{"compound": "holmium orthoferrite (HoFeO₃)", "method": "PBE0", "εs": 25.6}